Simulation summary

[HSE] GaF3 (gallium(III) fluoride) in R-3c, rhombohedral: calculated band gap = 7.40 eV [experiment: band gap = 9.8 eV]